First-principles data

V3Cr2Pd (P4/mmm) / r2SCAN / site moments (Cr): -1.68 μB / site moments (Pd): 0.11 μB
strontium rhodium antimonide Sr$_3$Rh$_4$Sb$_4$ (I$\bar{4}$3m, No. 217) / r2SCAN / site moments (Rh): 0.34 μB / site moments (Sb): 0.04 μB
Ba$_6$AmCl$_2$F$_{12}$ (P$\bar{6}$, No. 174) / r2SCAN / site moments (Am): 6.19 μB
W-Pd-Ga compound WPd$_6$Ga (P4/mmm, No. 123) / r2SCAN / site moments (W): 0.45 μB
cesium potassium palladium fluoride CsK$_4$Pd$_3$F$_{12}$ (Im$\bar{3}$, No. 204) / r2SCAN / site moments (Pd): 0.20 μB
Mn-Ni-Bi compound Mn$_2$Ni$_9$Bi (P4/mmm, No. 123) / r2SCAN / site moments (Mn): 3.58 μB
Ti-V-Fe compound TiV$_5$Fe$_6$ (Cmmm, No. 65) / r2SCAN / site moments (Ti): -0.76 μB
Co-Ni compound Co$_5$Ni (Cm, No. 8) / r2SCAN / site moments (Ni): 0.81 μB
CaIrPt (Imma) / r2SCAN / site moments (Ir): 0.12 μB
Mo-Fe-Ni compound Mo$_2$FeNi (P4/mmm, No. 123) / r2SCAN / site moments (Mo): -0.25 μB / site moments (Fe): 2.38 μB / site moments (Ni): -0.33 μB
magnesium cadmium osmium oxide Mg$_2$CdOsO$_6$ (R3, No. 146) / r2SCAN / site moments (Os): 0.93 μB
LaFeGe3 (I4mm) / r2SCAN / site moments (La): -0.09 μB / site moments (Fe): 1.71 μB
CeN (Fm-3m) / r2SCAN / site moments (Ce): 0.60 μB / site moments (N): -0.05 μB
Sr-Ni-Rh compound SrNi$_2$Rh (R3m, No. 160) / r2SCAN / site moments (Rh): 0.58 μB
La-Y-Ag compound LaY$_3$Ag$_4$ (P4/mmm, No. 123) / r2SCAN / site moments (La): 0.07 μB
potassium nickel oxide K$_3$NiO$_2$ (P4$_2$/mnm, No. 136) / r2SCAN / site moments (Ni): 0.82 μB / site moments (O): 0.09 μB